PdSBr2 in P-1 by r²SCAN+rVV10 → energy of formation -0.30 eV/atom
Fe<sub>2</sub>CuNaS<sub>4</sub> in No. 4 by r2SCAN meta-GGA → lead of the best altermagnetic order over the best other 67.1 meV per magnetic atom, mean altermagnetic splitting 0.032 eV, largest altermagnetic splitting 0.19 eV
WB<sub>6</sub> in No. 194 by DFT (PBE) → volume 7.8 Å³/atom
Cs2HgMnCl6 in P4/mbm by r2SCAN meta-GGA → largest atomic moment 4.39 μB, magnetisation 0.00 T, lead of parallel spins over the best other order -38 meV per magnetic atom